{"formula": "intermetallic Ca2Cu3Zn4Al", "sg": "P-4m2, no. 115", "xc": "r²SCAN", "imaginary dielectric function ε2 (interband only) at 0.5 eV": 97, "imaginary dielectric function ε2 (interband only) at 0.75 eV": 52, "imaginary dielectric function ε2 (interband only) at 1 eV": 35, "imaginary dielectric function ε2 (interband only) at 1.25 eV": 30, "imaginary dielectric function ε2 (interband only) at 1.5 eV": 19, "imaginary dielectric function ε2 (interband only) at 2 eV": 10}
{"formula": "covellite CuS", "sg": "P63/mmc", "xc": "r²SCAN", "imaginary dielectric function ε2 (interband only) at 3 eV": 5.6, "imaginary dielectric function ε2 (interband only) at 5 eV": 8.4}
{"formula": "V3C2As", "sg": "P63/mmc", "xc": "r²SCAN", "imaginary dielectric function ε2 (interband only) at 0.5 eV": 92, "imaginary dielectric function ε2 (interband only) at 0.75 eV": 44, "imaginary dielectric function ε2 (interband only) at 1 eV": 43, "imaginary dielectric function ε2 (interband only) at 1.25 eV": 37, "imaginary dielectric function ε2 (interband only) at 1.5 eV": 33, "imaginary dielectric function ε2 (interband only) at 2 eV": 15}
{"formula": "Mn3Si4", "sg": "I4/mmm", "xc": "r²SCAN", "imaginary dielectric function ε2 (interband only) at 3 eV": 13, "imaginary dielectric function ε2 (interband only) at 5 eV": 15}
{"formula": "intermetallic SrAg4In4", "sg": "I4/m, no. 87", "xc": "r²SCAN", "imaginary dielectric function ε2 (interband only) at 0.5 eV": 67, "imaginary dielectric function ε2 (interband only) at 0.75 eV": 50, "imaginary dielectric function ε2 (interband only) at 1 eV": 47, "imaginary dielectric function ε2 (interband only) at 1.25 eV": 41, "imaginary dielectric function ε2 (interband only) at 1.5 eV": 36, "imaginary dielectric function ε2 (interband only) at 2 eV": 27}
{"formula": "intermetallic Mg14AlBi", "sg": "Amm2, no. 38", "xc": "r²SCAN", "imaginary dielectric function ε2 (interband only) at 0.5 eV": 198, "imaginary dielectric function ε2 (interband only) at 0.75 eV": 119, "imaginary dielectric function ε2 (interband only) at 1 eV": 81, "imaginary dielectric function ε2 (interband only) at 1.25 eV": 45, "imaginary dielectric function ε2 (interband only) at 1.5 eV": 27, "imaginary dielectric function ε2 (interband only) at 2 eV": 13}
{"formula": "barium silver arsenide BaAgAs2", "sg": "Cmcm, no. 63", "xc": "r2SCAN+rVV10", "imaginary dielectric function ε2 (interband only) at 3 eV": 8.0, "imaginary dielectric function ε2 (interband only) at 5 eV": 7.5}
{"formula": "intermetallic CaAu3In3", "sg": "Pmmn, no. 59", "xc": "r²SCAN", "imaginary dielectric function ε2 (interband only) at 3 eV": 10, "imaginary dielectric function ε2 (interband only) at 5 eV": 3.9}
{"formula": "calcium iridium platinum silicide Ca2IrPt3Si4", "sg": "P-4m2, no. 115", "xc": "r²SCAN", "imaginary dielectric function ε2 (interband only) at 0.5 eV": 44, "imaginary dielectric function ε2 (interband only) at 0.75 eV": 49, "imaginary dielectric function ε2 (interband only) at 1 eV": 39, "imaginary dielectric function ε2 (interband only) at 1.25 eV": 35, "imaginary dielectric function ε2 (interband only) at 1.5 eV": 26, "imaginary dielectric function ε2 (interband only) at 2 eV": 14}
{"formula": "intermetallic Co2NiPd", "sg": "P4/nmm, no. 129", "xc": "r²SCAN", "imaginary dielectric function ε2 (interband only) at 0.5 eV": 92, "imaginary dielectric function ε2 (interband only) at 0.75 eV": 63, "imaginary dielectric function ε2 (interband only) at 1 eV": 46, "imaginary dielectric function ε2 (interband only) at 1.25 eV": 31, "imaginary dielectric function ε2 (interband only) at 1.5 eV": 29, "imaginary dielectric function ε2 (interband only) at 2 eV": 21}
{"formula": "Zr8C2N3", "sg": "C2/m, no. 12", "xc": "r²SCAN", "imaginary dielectric function ε2 (interband only) at 3 eV": 11, "imaginary dielectric function ε2 (interband only) at 5 eV": 8.1}
{"formula": "PuAu2Si2", "sg": "I4/mmm", "xc": "r²SCAN", "imaginary dielectric function ε2 (interband only) at 0.5 eV": 56, "imaginary dielectric function ε2 (interband only) at 0.75 eV": 35, "imaginary dielectric function ε2 (interband only) at 1 eV": 27, "imaginary dielectric function ε2 (interband only) at 1.25 eV": 27, "imaginary dielectric function ε2 (interband only) at 1.5 eV": 25, "imaginary dielectric function ε2 (interband only) at 2 eV": 17}
{"formula": "holmium vanadium boride HoVB4", "sg": "Pbam, no. 55", "xc": "r²SCAN", "imaginary dielectric function ε2 (interband only) at 3 eV": 13, "imaginary dielectric function ε2 (interband only) at 5 eV": 9.4}
{"formula": "CaLaSe2", "sg": "I41/amd", "xc": "r2SCAN+rVV10", "imaginary dielectric function ε2 (interband only) at 3 eV": 0.72, "imaginary dielectric function ε2 (interband only) at 5 eV": 8.3}
{"formula": "intermetallic MgPdCuIn", "sg": "F-43m, no. 216", "xc": "r²SCAN", "imaginary dielectric function ε2 (interband only) at 0.5 eV": 33, "imaginary dielectric function ε2 (interband only) at 0.75 eV": 6.5, "imaginary dielectric function ε2 (interband only) at 1 eV": 2.6, "imaginary dielectric function ε2 (interband only) at 1.25 eV": 1.4, "imaginary dielectric function ε2 (interband only) at 1.5 eV": 0.85, "imaginary dielectric function ε2 (interband only) at 2 eV": 1.6}
{"formula": "Au5In", "sg": "C2/m", "xc": "r²SCAN", "imaginary dielectric function ε2 (interband only) at 0.5 eV": 63, "imaginary dielectric function ε2 (interband only) at 0.75 eV": 33, "imaginary dielectric function ε2 (interband only) at 1 eV": 15, "imaginary dielectric function ε2 (interband only) at 1.25 eV": 6.9, "imaginary dielectric function ε2 (interband only) at 1.5 eV": 5.0, "imaginary dielectric function ε2 (interband only) at 2 eV": 7.8}
{"formula": "Mg3Au4Ga4", "sg": "Immm", "xc": "r²SCAN", "imaginary dielectric function ε2 (interband only) at 3 eV": 13, "imaginary dielectric function ε2 (interband only) at 5 eV": 3.6}
{"formula": "intermetallic MgAu6Sn", "sg": "P4/mmm, no. 123", "xc": "r²SCAN", "imaginary dielectric function ε2 (interband only) at 0.5 eV": 114, "imaginary dielectric function ε2 (interband only) at 0.75 eV": 67, "imaginary dielectric function ε2 (interband only) at 1 eV": 33, "imaginary dielectric function ε2 (interband only) at 1.25 eV": 19, "imaginary dielectric function ε2 (interband only) at 1.5 eV": 18, "imaginary dielectric function ε2 (interband only) at 2 eV": 13}
{"formula": "La2RhIrGe4", "sg": "Amm2", "xc": "r²SCAN", "imaginary dielectric function ε2 (interband only) at 0.5 eV": 40, "imaginary dielectric function ε2 (interband only) at 0.75 eV": 28, "imaginary dielectric function ε2 (interband only) at 1 eV": 21, "imaginary dielectric function ε2 (interband only) at 1.25 eV": 19, "imaginary dielectric function ε2 (interband only) at 1.5 eV": 17, "imaginary dielectric function ε2 (interband only) at 2 eV": 14}
{"formula": "intermetallic Ti2WGa", "sg": "P4/mmm, no. 123", "xc": "r²SCAN", "imaginary dielectric function ε2 (interband only) at 3 eV": 19, "imaginary dielectric function ε2 (interband only) at 5 eV": 15}
{"formula": "intermetallic Ta5Nb4Al", "sg": "C2/m, no. 12", "xc": "r²SCAN", "imaginary dielectric function ε2 (interband only) at 0.5 eV": 138, "imaginary dielectric function ε2 (interband only) at 0.75 eV": 93, "imaginary dielectric function ε2 (interband only) at 1 eV": 71, "imaginary dielectric function ε2 (interband only) at 1.25 eV": 50, "imaginary dielectric function ε2 (interband only) at 1.5 eV": 38, "imaginary dielectric function ε2 (interband only) at 2 eV": 20}
{"formula": "intermetallic SrAlSn3", "sg": "C2/m, no. 12", "xc": "r²SCAN", "imaginary dielectric function ε2 (interband only) at 3 eV": 16, "imaginary dielectric function ε2 (interband only) at 5 eV": 4.5}
{"formula": "Heusler Ni2TiGa", "sg": "Fm-3m, no. 225", "xc": "r²SCAN", "imaginary dielectric function ε2 (interband only) at 3 eV": 22, "imaginary dielectric function ε2 (interband only) at 5 eV": 7.2}
{"formula": "intermetallic NiRh2", "sg": "Immm, no. 71", "xc": "r²SCAN", "imaginary dielectric function ε2 (interband only) at 0.5 eV": 201, "imaginary dielectric function ε2 (interband only) at 0.75 eV": 108, "imaginary dielectric function ε2 (interband only) at 1 eV": 74, "imaginary dielectric function ε2 (interband only) at 1.25 eV": 63, "imaginary dielectric function ε2 (interband only) at 1.5 eV": 53, "imaginary dielectric function ε2 (interband only) at 2 eV": 31}
{"formula": "V4AlGeC2", "sg": "P-6m2, no. 187", "xc": "r²SCAN", "imaginary dielectric function ε2 (interband only) at 3 eV": 13, "imaginary dielectric function ε2 (interband only) at 5 eV": 16}
{"formula": "intermetallic ZrNiIn", "sg": "P-62m, no. 189", "xc": "r²SCAN", "imaginary dielectric function ε2 (interband only) at 0.5 eV": 14, "imaginary dielectric function ε2 (interband only) at 0.75 eV": 34, "imaginary dielectric function ε2 (interband only) at 1 eV": 25, "imaginary dielectric function ε2 (interband only) at 1.25 eV": 28, "imaginary dielectric function ε2 (interband only) at 1.5 eV": 25, "imaginary dielectric function ε2 (interband only) at 2 eV": 29}
{"formula": "barium gadolinium oxide Ba2GdO4", "sg": "I4/mmm, no. 139", "xc": "r²SCAN", "imaginary dielectric function ε2 (interband only) at 3 eV": 0.14, "imaginary dielectric function ε2 (interband only) at 5 eV": 0.25}
{"formula": "intermetallic CrRh5Zn2", "sg": "I4/mmm, no. 139", "xc": "r²SCAN", "imaginary dielectric function ε2 (interband only) at 0.5 eV": 98, "imaginary dielectric function ε2 (interband only) at 0.75 eV": 81, "imaginary dielectric function ε2 (interband only) at 1 eV": 65, "imaginary dielectric function ε2 (interband only) at 1.25 eV": 59, "imaginary dielectric function ε2 (interband only) at 1.5 eV": 47, "imaginary dielectric function ε2 (interband only) at 2 eV": 36}
{"formula": "double hexagonal close-packed Pr", "xc": "r²SCAN", "imaginary dielectric function ε2 (interband only) at 3 eV": 10, "imaginary dielectric function ε2 (interband only) at 5 eV": 2.5}
{"formula": "lanthanum copper zinc phosphide La3Cu2Zn2P4", "sg": "P-3m1, no. 164", "xc": "r²SCAN", "imaginary dielectric function ε2 (interband only) at 3 eV": 10, "imaginary dielectric function ε2 (interband only) at 5 eV": 11}
{"formula": "calcium nickel phosphide CaNi3P2", "sg": "C2/m, no. 12", "xc": "r²SCAN", "imaginary dielectric function ε2 (interband only) at 0.5 eV": 83, "imaginary dielectric function ε2 (interband only) at 0.75 eV": 50, "imaginary dielectric function ε2 (interband only) at 1 eV": 33, "imaginary dielectric function ε2 (interband only) at 1.25 eV": 20, "imaginary dielectric function ε2 (interband only) at 1.5 eV": 14, "imaginary dielectric function ε2 (interband only) at 2 eV": 12}
{"formula": "intermetallic Y2IrGa3", "sg": "Cm, no. 8", "xc": "r²SCAN", "imaginary dielectric function ε2 (interband only) at 3 eV": 14, "imaginary dielectric function ε2 (interband only) at 5 eV": 7.8}